Cu3AsSe3S (Cm, #8) by r2SCAN -> u_rms(Se) along a at 298 K 0.106 Å, u_rms(Se) along b at 298 K 0.100 Å, rms displacement of Se along c at 298 K 0.105 Å, u_rms(S) along a at 298 K 0.104 Å, u_rms(S) along b at 298 K 0.104 Å, rms displacement of S along c at 298 K 0.105 Å
VCu3SeS3 (R3m, #160) by r2SCAN -> rms displacement of S along c at 298 K 0.098 Å, 298 K rms displacement ⟨u_⊥c²⟩^(1/2) of sulfur atoms 0.095 Å
NaPrSe2O8 (P-1, #2) by r2SCAN -> u_rms(Na) along a at 298 K 0.147 Å, u_rms(Na) along b at 298 K 0.135 Å, rms displacement of Na along c at 298 K 0.204 Å, u_rms(Pr) along a at 298 K 0.076 Å, u_rms(Pr) along b at 298 K 0.082 Å, rms displacement of Pr along c at 298 K 0.089 Å
FeZrSi (Pnma, #62) by r2SCAN -> u_rms(Zr) along a at 298 K 0.060 Å, u_rms(Zr) along b at 298 K 0.059 Å, rms displacement of Zr along c at 298 K 0.060 Å, u_rms(Fe) along a at 298 K 0.066 Å, u_rms(Fe) along b at 298 K 0.074 Å, rms displacement of Fe along c at 298 K 0.063 Å
PtCaGeO6 (P-31c, #163) by r2SCAN -> rms displacement of Ca along c at 298 K 0.073 Å, 298 K rms displacement ⟨u_⊥c²⟩^(1/2) of calcium atoms 0.087 Å, rms displacement of Pt along c at 298 K 0.070 Å, 298 K rms displacement ⟨u_⊥c²⟩^(1/2) of platinum atoms 0.054 Å, rms displacement of Ge along c at 298 K 0.083 Å, 298 K rms displacement ⟨u_⊥c²⟩^(1/2) of germanium atoms 0.062 Å
AgIn5S8 (P-42m) by r2SCAN+rVV10 -> rms displacement of Ag along c at 298 K 0.186 Å, 298 K rms displacement ⟨u_⊥c²⟩^(1/2) of silver atoms 0.191 Å, rms displacement of In along c at 298 K 0.127 Å, 298 K rms displacement ⟨u_⊥c²⟩^(1/2) of indium atoms 0.115 Å, rms displacement of S along c at 298 K 0.121 Å, 298 K rms displacement ⟨u_⊥c²⟩^(1/2) of sulfur atoms 0.125 Å
stannite-type CdCu2GeTe4 by r2SCAN+rVV10 -> rms displacement of Te along c at 298 K 0.110 Å, 298 K rms displacement ⟨u_⊥c²⟩^(1/2) of tellurium atoms 0.110 Å
AgGeF5 (C2/c, #15) by r2SCAN -> u_rms(Ag) along a at 298 K 0.144 Å, u_rms(Ag) along b at 298 K 0.144 Å, rms displacement of Ag along c at 298 K 0.125 Å, u_rms(Ge) along a at 298 K 0.111 Å, u_rms(Ge) along b at 298 K 0.120 Å, rms displacement of Ge along c at 298 K 0.116 Å
MnLa2BaS5 (I4/mcm, #140) by r2SCAN -> rms displacement of Ba along c at 298 K 0.122 Å, 298 K rms displacement ⟨u_⊥c²⟩^(1/2) of barium atoms 0.113 Å, rms displacement of La along c at 298 K 0.095 Å, 298 K rms displacement ⟨u_⊥c²⟩^(1/2) of lanthanum atoms 0.087 Å, rms displacement of Mn along c at 298 K 0.080 Å, 298 K rms displacement ⟨u_⊥c²⟩^(1/2) of manganese atoms 0.101 Å
SnGaZnSb3 (Imm2, #44) by r2SCAN+rVV10 -> u_rms(Sn) along a at 298 K 0.111 Å, u_rms(Sn) along b at 298 K 0.109 Å, rms displacement of Sn along c at 298 K 0.112 Å, u_rms(Sb) along a at 298 K 0.109 Å, u_rms(Sb) along b at 298 K 0.107 Å, rms displacement of Sb along c at 298 K 0.108 Å
Ga2Ag2SeS3 (C2, #5) by r2SCAN -> u_rms(Ag) along a at 298 K 0.175 Å, u_rms(Ag) along b at 298 K 0.180 Å, rms displacement of Ag along c at 298 K 0.158 Å, u_rms(Ga) along a at 298 K 0.107 Å, u_rms(Ga) along b at 298 K 0.108 Å, rms displacement of Ga along c at 298 K 0.108 Å
CaNiC2O6 (R-3, #148) by r2SCAN+U -> rms displacement of Ca along c at 298 K 0.084 Å, 298 K rms displacement ⟨u_⊥c²⟩^(1/2) of calcium atoms 0.089 Å, rms displacement of Ni along c at 298 K 0.083 Å, 298 K rms displacement ⟨u_⊥c²⟩^(1/2) of nickel atoms 0.072 Å, rms displacement of C along c at 298 K 0.085 Å, 298 K rms displacement ⟨u_⊥c²⟩^(1/2) of carbon atoms 0.076 Å
RuBiSr2O6 (P21/c, #14) by r2SCAN -> u_rms(Sr) along a at 298 K 0.097 Å, u_rms(Sr) along b at 298 K 0.093 Å, rms displacement of Sr along c at 298 K 0.097 Å, u_rms(Bi) along a at 298 K 0.086 Å, u_rms(Bi) along b at 298 K 0.083 Å, rms displacement of Bi along c at 298 K 0.086 Å
HgBa2S3 (Pnma, #62) by r2SCAN+rVV10 -> u_rms(Ba) along a at 298 K 0.105 Å, u_rms(Ba) along b at 298 K 0.097 Å, rms displacement of Ba along c at 298 K 0.106 Å, u_rms(Hg) along a at 298 K 0.113 Å, u_rms(Hg) along b at 298 K 0.119 Å, rms displacement of Hg along c at 298 K 0.117 Å
Y2CoGeO6 (P21/c) by r2SCAN+U -> u_rms(Y) along a at 298 K 0.067 Å, u_rms(Y) along b at 298 K 0.061 Å, rms displacement of Y along c at 298 K 0.069 Å, u_rms(Co) along a at 298 K 0.065 Å, u_rms(Co) along b at 298 K 0.067 Å, rms displacement of Co along c at 298 K 0.063 Å
CsAuSe3 (C2/c) by r2SCAN+rVV10 -> u_rms(Cs) along a at 298 K 0.198 Å, u_rms(Cs) along b at 298 K 0.174 Å, rms displacement of Cs along c at 298 K 0.182 Å, u_rms(Au) along a at 298 K 0.142 Å, u_rms(Au) along b at 298 K 0.164 Å, rms displacement of Au along c at 298 K 0.160 Å
HfDy2S5 (Pnma, #62) by r2SCAN -> u_rms(S) along a at 298 K 0.082 Å, u_rms(S) along b at 298 K 0.079 Å, rms displacement of S along c at 298 K 0.077 Å
MnZnMg6O8 (P4/mmm, #123) by r2SCAN+U -> rms displacement of O along c at 298 K 0.066 Å, 298 K rms displacement ⟨u_⊥c²⟩^(1/2) of oxygen atoms 0.067 Å
Ti5CuSb3 (P63/mcm) by r2SCAN -> rms displacement of Ti along c at 298 K 0.074 Å, 298 K rms displacement ⟨u_⊥c²⟩^(1/2) of titanium atoms 0.074 Å, rms displacement of Cu along c at 298 K 0.100 Å, 298 K rms displacement ⟨u_⊥c²⟩^(1/2) of copper atoms 0.087 Å, rms displacement of Sb along c at 298 K 0.071 Å, 298 K rms displacement ⟨u_⊥c²⟩^(1/2) of antimony atoms 0.068 Å
Ca2InRhO6 (P21/c) by r2SCAN -> u_rms(Ca) along a at 298 K 0.085 Å, u_rms(Ca) along b at 298 K 0.079 Å, rms displacement of Ca along c at 298 K 0.088 Å, u_rms(In) along a at 298 K 0.065 Å, u_rms(In) along b at 298 K 0.065 Å, rms displacement of In along c at 298 K 0.066 Å
Tm2CuS2O14Te2 (P-1, #2) by r2SCAN -> u_rms(Te) along a at 298 K 0.070 Å, u_rms(Te) along b at 298 K 0.080 Å, rms displacement of Te along c at 298 K 0.078 Å, u_rms(S) along a at 298 K 0.082 Å, u_rms(S) along b at 298 K 0.077 Å, rms displacement of S along c at 298 K 0.077 Å
MgAs2 (I4122) by r2SCAN -> rms displacement of Mg along c at 298 K 0.109 Å, 298 K rms displacement ⟨u_⊥c²⟩^(1/2) of magnesium atoms 0.129 Å, rms displacement of As along c at 298 K 0.102 Å, 298 K rms displacement ⟨u_⊥c²⟩^(1/2) of arsenic atoms 0.107 Å
Na4GeO4 (P-1) by r2SCAN -> u_rms(Na) along a at 298 K 0.111 Å, u_rms(Na) along b at 298 K 0.110 Å, rms displacement of Na along c at 298 K 0.113 Å, u_rms(Ge) along a at 298 K 0.076 Å, u_rms(Ge) along b at 298 K 0.074 Å, rms displacement of Ge along c at 298 K 0.080 Å
Ta3NaO8 (Ibam, #72) by r2SCAN -> u_rms(O) along a at 298 K 0.077 Å, u_rms(O) along b at 298 K 0.080 Å, rms displacement of O along c at 298 K 0.077 Å
GaMg2CuS4 (I-42m, #121) by r2SCAN -> rms displacement of S along c at 298 K 0.096 Å, 298 K rms displacement ⟨u_⊥c²⟩^(1/2) of sulfur atoms 0.098 Å
K4SnTe2Se2 (Pnma) by r2SCAN+rVV10 -> u_rms(Te) along a at 298 K 0.182 Å, u_rms(Te) along b at 298 K 0.152 Å, rms displacement of Te along c at 298 K 0.164 Å, u_rms(Se) along a at 298 K 0.161 Å, u_rms(Se) along b at 298 K 0.134 Å, rms displacement of Se along c at 298 K 0.158 Å
Au2Ba5O8 (I4/mmm, #139) by r2SCAN -> rms displacement of Ba along c at 298 K 0.108 Å, 298 K rms displacement ⟨u_⊥c²⟩^(1/2) of barium atoms 0.098 Å, rms displacement of Au along c at 298 K 0.078 Å, 298 K rms displacement ⟨u_⊥c²⟩^(1/2) of gold atoms 0.074 Å, rms displacement of O along c at 298 K 0.103 Å, 298 K rms displacement ⟨u_⊥c²⟩^(1/2) of oxygen atoms 0.093 Å
τ-MnAl (P4/mmm) by r2SCAN -> rms displacement of Mn along c at 298 K 0.071 Å, 298 K rms displacement ⟨u_⊥c²⟩^(1/2) of manganese atoms 0.067 Å, rms displacement of Al along c at 298 K 0.074 Å, 298 K rms displacement ⟨u_⊥c²⟩^(1/2) of aluminum atoms 0.069 Å
Ga-1212 GaCu2EuSr2O7 by r2SCAN -> u_rms(Sr) along a at 298 K 0.077 Å, u_rms(Sr) along b at 298 K 0.093 Å, rms displacement of Sr along c at 298 K 0.091 Å, u_rms(Eu) along a at 298 K 0.069 Å, u_rms(Eu) along b at 298 K 0.064 Å, rms displacement of Eu along c at 298 K 0.063 Å
CsPrS2O8 (Pnna, #52) by r2SCAN -> u_rms(S) along a at 298 K 0.096 Å, u_rms(S) along b at 298 K 0.114 Å, rms displacement of S along c at 298 K 0.089 Å, u_rms(O) along a at 298 K 0.124 Å, u_rms(O) along b at 298 K 0.133 Å, rms displacement of O along c at 298 K 0.114 Å
Rb2KYF6 (P21/c) by r2SCAN -> u_rms(Y) along a at 298 K 0.114 Å, u_rms(Y) along b at 298 K 0.110 Å, rms displacement of Y along c at 298 K 0.114 Å, u_rms(F) along a at 298 K 0.183 Å, u_rms(F) along b at 298 K 0.182 Å, rms displacement of F along c at 298 K 0.192 Å
AgCr(PO4)2 (P-1) by r2SCAN+U -> u_rms(Ag) along a at 298 K 0.130 Å, u_rms(Ag) along b at 298 K 0.094 Å, rms displacement of Ag along c at 298 K 0.086 Å, u_rms(Cr) along a at 298 K 0.066 Å, u_rms(Cr) along b at 298 K 0.063 Å, rms displacement of Cr along c at 298 K 0.076 Å